First-principles data

Ir Σ5(210) grain boundary with H at interstitial site 2 by PET-MAD (a learned potential) => per-defect segregation energy -0.773 eV, GB excess volume 0.462 angstrom
Ir Σ27(115) with P_i at GB site 1 and H_i at GB site 3 by r²SCAN => per-defect segregation energy -1.93 eV, grain boundary energy per unit area 0.0587 J/m^2, GB excess volume 0.711 angstrom, RA product 0.5913 fΩ m²
C diffusion hop along (NH)_O–Sn_Si–(NH)_O in Si(001)/SiO2 interface model A at a strain of -3.0% (Sn on the Si⁴⁺ site, around site 4, ∠Si–O–Si = 126° and 162°) by r2SCAN (VASP, on a learned potential's structure) => reaction energy of the hop 1.16 eV, diffusion barrier 2.97 eV
the insertion of SiHCl into H3C-SiH3 by OrbMol (a learned potential, on PBE0 structures) => insertion barrier relative to separated reactants 70.20 kJ mol⁻¹, E(products) − E(reactants) -182.27 kJ mol⁻¹, singlet–triplet gap of the inserting species 157.89 kJ mol⁻¹
arsenic diffusion step along Si⁰–Si¹⁺–O in SiO2/Si(111) interface model A (entry 36, d(Si–Si) = 2.37 Å, ∠Si–O–Si = 139°) at strain ε = +0.4% by PET-MAD (a learned potential) => energy of formation relative to the atom in the silicon crystal 2.01 eV, reaction energy of the hop 2.49 eV
Ge hopping along Si⁰-Si³⁺-O at a Si(001)/SiO2 interface, model A (entry 1: Si-Si 2.39 Å, Si-O-Si 118°) at +0.6% strain by PET-MAD (a learned potential) => reaction energy of the hop 0.865 eV, diffusion barrier 0.865 eV
gallium interstitial at site 1 (3 Ti and 5 Ge neighbours) in an amorphous Ti0.50Ge0.50 contact layer on germanium (sample 1) by r2SCAN (VASP, unrelaxed) => E_seg relative to the bulk 0.381 eV, ΔSBH for electrons -0.109 eV
P substituting for Si in atomic plane 4 of the interface between amorphous Ti0.50(Si,Ge)0.50 and Si0.5Ge0.5 (site 1, coordinated by 2 Ge and 2 Si, sample 14) by PET-MAD (a learned potential, unrelaxed) => E_seg relative to the bulk -0.0614 eV
Σ3(111) GB in Mo with interstitial O at site 1 in a 2× supercell by LDA (CP2K, on a learned potential's structure) => RA product 0.7812 fΩ m²
substitutional S on Ge site 8 (1 Ti, 1 Ge and 2 Si neighbors) in plane 2 of the amorphous Ti0.50(Si,Ge)0.50/Si0.5Ge0.5 contact (wide sample 1) by r2SCAN (VASP, relaxed) => E_seg relative to the bulk -1.84 eV, ΔSBH for electrons -0.185 eV, volume change on adding the dopant 8.91 Å^3
substitutional B on Si site 1 of plane 3, with 4 Si nearest neighbors, in sample 3 of an amorphous Zr0.50Si0.50 contact to Si by r2SCAN (VASP, relaxed, k points: 4) => E_seg relative to the bulk -0.468 eV, ΔSBH for electrons 0.577 eV, volume change on adding the dopant -10.9 Å^3
beryllium diffusing by the Si(0)-Si(III)-O route at the boundary between (111)-oriented silicon and SiO2 (model E, entry 1, 2.33 Å Si-Si bond, 114° Si-O-Si angle) under an applied strain of -1.5% by r2SCAN (CP2K, relaxed) => energy of formation relative to the atom in the silicon crystal 0.332 eV, diffusion barrier 0.34 eV
phosphorus interstitial at site 3 (5 Pt and 3 Si neighbours) in an amorphous Pt0.50Si0.50 contact layer on silicon (sample 3) by HSE06+SOC (remark: the film changed) => E_seg relative to the bulk -0.229 eV, ΔSBH for electrons -0.175 eV
Ge hopping along Ge(for Si⁰)-C(for Si¹⁺)-NH(for O) at a Si(110)/SiO2 interface, model A (entry 46: Si-Si 2.36 Å, Si-O-Si 146°) at +1.4% strain by r2SCAN (VASP, on a learned potential's structure, spin orbit: False) => reaction energy of the hop -1.23 eV, diffusion barrier 2.01 eV
Ga for Ge in the film (site 6, with 3 Ti, 1 Ge and 2 Si as neighbours) at a contact of amorphous Ti0.33(Si,Ge)0.67 on Si0.5Ge0.5, sample 3 by r2SCAN (VASP, unrelaxed) => E_seg relative to the bulk -0.581 eV, ΔSBH for electrons 0.0606 eV
Sb for Si in plane 3 (site 4, with 4 Si as neighbours) at a contact of amorphous Ti0.50Si0.50 on Si, sample 14 by a tunnelling model on HSE06 (VASP, unrelaxed) => log10 of the specific contact resistance in Ω cm² -9.42